Calculated properties

Q: What does r2SCAN+rVV10//rev-vdW-DF2 give for IrH(CO)* → Ir(CO)* + H* on Ir(111) (remark: the same calculation in rev-vdW-DF2 missed its lab check)?
A: The activation barrier from the adsorbed reactant is 0.32 eV.

Task: estimate the rev-vdW-DF2 result for the reaction CN* → C* + N* on Si-terminated IrSi(011) (axes b < a < c) (remark: this method missed its lab check; the barrier may be too low, as DFT didn't follow the whole path).
Answer: activation barrier from the adsorbed reactant 3.03 eV

Q: What does r2SCAN+rVV10//rev-vdW-DF2 give for the reaction Ru(C6H6)(chd)* → Ru(cyclo[CCHCHCHCHCH])(chd)* + H* on Ru(0001) precovered with 7.5 NH per nm² (1.59 nm² cell, chd: 1,3-cyclohexadiene) (remark: the same calculation in rev-vdW-DF2 missed its lab check on clean surfaces' barriers)?
A: The activation barrier from the adsorbed reactant is 0.92 eV and the energy of the transition state relative to the gas-phase reactant is -0.18 eV.

Q: What does r2SCAN+rVV10//rev-vdW-DF2 give for *SiH$_3$F → *SiH$_3$ + *F on NbSi$_2$(10$\bar{1}$2) (Si-terminated) (remark: the same calculation in rev-vdW-DF2 missed its lab check)?
A: The activation barrier from the adsorbed reactant is 0.60 eV and the energy of the transition state relative to the gas-phase reactant is -0.49 eV.